DFT results

According to DFT (LDA), the (11-20) surface plane of Ni-Ag-In compound NiAgIn3 (P3m1) (9.3 Å thick layer) has an electronic density of states near the Fermi level (within about 0.2 eV) of 0.470 states/eV per atom.
According to DFT (LDA), a neutral P-on-Cl antisite in Ba2PCl (R-3m) (28-atom cell) has an average outward breathing displacement of the defect's nearest neighbours of -0.070 Å and a maximum host-atom displacement of 0.071 Å.
According to PBE+D3(BJ), TiGePTe2 (R3m) has a formation energy per atom of -0.36 eV per atom.
According to SevenNet-0 (machine-learned potential), a neutral vacant Ge site in ordered Ge0.125Si0.875 (P-43m) (Ge-rich case, periodic cell with 32 atoms) has a formation energy E_f of 2.35 eV.
According to rev-vdW-DF2, a 2D sheet of AlCl2CrO2 (Pmm2) (1 monolayer) has a cleavage energy Ecl of 0.22 J/m^2.
According to DFT (r2SCAN), a (010) surface slab of TiSi (titanium monosilicide) (~7 Å thick, outermost Si replaced by Cu) has an electronic density of states near the Fermi level (within about 0.2 eV) of 0.788 states/eV per atom, a spin polarization near EF of 8.46 % and a largest local spin magnetic moment μ_spin of 0.676 μ_B.
At the rev-vdW-DF2 level, a Si dopant on an As site in Ag3AsO4 (silver arsenate) (P-43n) (1 of 4 replaced) (remark: doubtful: it includes the strain energy of another functional's geometry) shows a substitutional energy of -4.09 eV.
According to DFT-PBEsol, a Cd dopant on an Al site in AlSb (aluminum antimonide) (Cmc21) (+0.5% (11-20) epitaxial strain, dopant fraction 1/16) has a calculated largest energy gap near the Fermi level of 0.893 eV and a calculated ε(lowest unoccupied) − ε(highest occupied) of 0.000 eV. Experimentally, undoped AlSb (cubic, F-43m) has a band gap of 1.62 eV (298 K).
According to DFT (LDA), ordered Mg0.5Hg0.5S (P4/mmm) has an electronic density of states near the Fermi level (within about 0.2 eV) of 0.232 states/eV per atom and a mean Fermi velocity ⟨vF⟩ of 5.589 10⁵ m/s.
At the DFT-PBE level, ordered Mg0.75Zn0.25O (Pm-3m) shows a mass density of 4.298 g/cm³, an average distance from each atom to its closest neighbor of 2.138 Å, a unit cell dimension a of 4.275 Å, a mean interatomic distance between magnesium and its 6 nearest neighbouring atoms of 2.138 Å and a mean interatomic distance between zinc and its 6 nearest neighbouring atoms of 2.138 Å.
According to DFT-PBEsol, a substitutional Bi atom in simple cubic germanium (1 of 32 replaced) (remark: doubtful: it includes the strain energy of another functional's geometry) has a substitutional energy of 0.53 eV.
At the DFT-PBE level, wurtzite gallium antimonide shows a cell volume per atom of 29.9 A^3/atom.